Simulation summary

## bare Ru(0001) surface, reaction HfCp(NMe2)3 → C11H22HfN3* + H* (by C-H scission; HfCp(NMe2)3 = (cyclopentadienyl)tris(dimethylamido)hafnium) at a full inhibitor layer of bis(dimethylamino)dimethylsilane (bound by SiMe2(NMe2)2 → SiC6H17N2* + ½ H2; 1.9 per nm²), less one molecule per cell,, in-plane cell area 1.57 nm²
r²SCAN+rVV10 results
d(C–H) of the reacting pair at the TS: 1.43 Å
d(H–Ru) of the reacting pair at the TS: 1.68 Å
d(C–Ru) of the reacting pair at the TS: 2.52 Å

## bare Mo(110) surface, reaction SiH2(NEt2)2 → C8H21N2Si* + H* (by C-H scission; SiH2(NEt2)2 = bis(diethylamino)silane) at a full inhibitor layer of butanethiol (bound by BuSH → C4H9S* + ½ H2; 5.9 per nm²), less one molecule per cell,, in-plane cell area 1.54 nm²
r²SCAN+rVV10 results
remark: an unconfirmed saddle
d(C–H) of the reacting pair at the TS: 1.50 Å
d(H–Mo) of the reacting pair at the TS: 1.91 Å
d(C–Mo) of the reacting pair at the TS: 2.50 Å